First-principles data

With hybrid DFT (HSE06), we obtain for orthorhombic Cu4CdCaO6 (Pmm2) ((100) biaxial strain, ε = -3%) a V/N of 12 Å3/atom. With rVV10, we obtain for rhombohedral Sc2SiGeTe6 (R3) an E_form of -0.6 eV per atom. With DFT (LDA), we obtain for tetragonal CuFe2MnN (P4/mmm) a DOS near EF (about ±0.2 eV) of 1.280 states/eV per atom, a spin polarization near the Fermi level of -33.89 % and a max. atomic spin moment ms of 2.659 μB. With hybrid DFT (HSE06), we obtain for monoclinic InB3N4 (Pm) a calculated min. direct gap of 1.438 eV, a directional harmonic mean hole mass ⟨1/mh*⟩⁻¹ of 0.651 m0, a Hill shear modulus of 121.8 GPa, a Young's modulus (Voigt–Reuss–Hill average) of 311.3 GPa, a polycrystalline Poisson's ratio ν (Hill average) of 0.278 and a polycrystalline longitudinal elastic wave velocity vl of 8.983 km/s.